Formula  Case  Method  Remark  Electron-impact total ionization cross section (TICS) at 70 eV [Å²]  Electron-impact total ionization cross section (TICS) at 100 eV [Å²]  Electron-impact total ionization cross section (TICS) at 200 eV [Å²]  Electron-impact total ionization cross section (TICS) at 500 eV [Å²]  Electron-impact total ionization cross section (TICS) at 1000 eV [Å²]
gaseous Sn(hmds)2  name: bis(bis(trimethylsilyl)amido)tin  binary-encounter-Bethe (BEB) theory on G0W0 levels//ωB97X-D3(BJ)  not checked against measurements  62.1  59.2  45.4  25.9  15.5